First-principles data

LaHg2 (P6/mmm), neutral La vacancy, under -1% of biaxial strain in the (0001) plane, 36-atom cell by DFT (PBEsol) => mean radial displacement of the defect's first coordination shell (positive outward) -0.043 Å, maximum host-atom displacement Δr_max 0.189 Å
Ca2Cu3O5 (Immm) by MACE-MPA-0 (machine-learned potential) => atomic volume 12 Å3/atom
AgCuF4 (P21/c), (0 0 1)-oriented surface, 11.4-Å-thick slab by DFT-LDA => electron affinity χ 7.4 eV
LiMgVO4 (Cmcm), Pt substituting for Li, 1 in 4 by DFT (PBEsol) => unit cell dimension a 5.642 Å, length of lattice vector b 8.536 Å, unit-cell parameter c 6.428 Å, average nearest-neighbor distance at the 4-coordinate dopant site 2.068 Å, change in average atomic volume 3.286 %